First-principles data

Task: estimate the PET-OMAD-S (machine-learned potential) result for Sc2Nb3C4 (C2/m).
Answer: bulk modulus 182 GPa